DFT results

| compound | space group | case | theory | result |
|---|---|---|---|---|
| Zr<sub>6</sub>GeSb<sub>2</sub> | P-6 | - | AM05 | density of states N(E) averaged over approximately E<sub>F</sub> ± 0.4 eV 0.645 states/eV per atom |
| MoPO₅ | C2/c, No. 15 | pressure: 8 GPa | PBEsol+DMFT | computed band gap 0.00 eV |
| scandium tantalum carbide (Sc<sub>2</sub>TaC<sub>2</sub>) | C2/c | -1% isotropic strain within the (001) plane | r²SCAN | maximum first-shell bond length around carbon 2.350 angstrom; strain component in the direction normal to (001) 0.417 % |
| cesium silver cadmium sulfide (CsAgCdS<sub>2</sub>) | I-4m2 | - | mBJ | effective mass of electrons 0.36 m₀ |
| magnesium mercury zinc sulfide (Mg<sub>3</sub>HgZn<sub>4</sub>S<sub>8</sub>) | P3m1 | - | r²SCAN | effective mass of electrons 0.26 m₀ |
| strontium zinc germanide (Sr<sub>2</sub>Zn<sub>3</sub>Ge<sub>5</sub>) | P-4m2 | - | PBEsol | V/N 20.8 Å³ per atom |
| Zr8Co3Cu | C222 | +1% biaxial strain in the (010) plane, other dimensions held | PBEsol | density of states N(E) averaged over approximately E<sub>F</sub> ± 0.4 eV 1.239 states/eV per atom; E(ε) − E(0) 2.790 meV atom⁻¹; average in-plane stress (tensile positive) 2.450 GPa |
| Ca2CoAlO6 | C2/m | - | SevenNet-0 (machine-learned potential) | V/N 10.6 Å³ per atom |